Simulation summary

HgMg3S4 [Cmmm, #65], +3.6% [100]/[010] shear strain | GGA-PBEsol (remark: without LO-TO splitting) | top zone-centre optical mode 320 cm⁻¹
PtRhMo [I4mm, #107] | PET-OMAD-S (machine-learned potential) | formation enthalpy -0.27 eV atom⁻¹